DFT results

PBE predicts that cubic LiCaPb2 in F-43m, No. 216 has a theoretical band gap of 0.00 eV.